{"formula": "orthorhombic MgAgO₂", "sg": "Cmmm", "xc": "r2SCAN", "formation energy [eV/atom]": -1.54}